Simulation summary

PET-OMat-S (machine-learned potential) run on monoclinic MgPb2SnS4 in P2/m, uniaxial strain ∥ [100]: +1.2% finished: E_strain = 0.624 meV atom⁻¹, σ_uniaxial (tensile > 0) = 0.692 GPa
SevenNet-l3i5 (machine-learned potential) run on hexagonal Rb3AgTe in P6_3/m finished: incompressibility = 16 GPa
PBEsol+SOC run on orthorhombic Nb3Mo in Immm finished: average DOS within approximately ±0.2 eV of the Fermi level = 0.988 states/eV per atom
r2SCAN meta-GGA run on hexagonal ScIn2GaO6 in P-6m2 (remark: doubtful) finished: directionally averaged hole effective mass (harmonic mean) = 1.790 m₀